Simulation summary

r2SCAN+rVV10 gives a freestanding (0001)-oriented film of wurtzite GaN (P63mc, 2 cation layers thick) (3 H⁺ on the negative surface balanced by as many OH⁻ on the positive surface, adsorbed in a 35 Å² (2×2) cell) (remark: not checked against measurements) an average bond length of 3-fold coordinated N at the negative polar surface of 1.88 Å, a mean Bader charge q_B of nitrogen with 3 cation neighbours at the negatively polarised face of -1.60 e, an average M–(μ_3-NH) bond length at the P− surface of 1.96 Å and a mean q_Bader of NH bound to 3 cations (P− surface) of -1.09 e.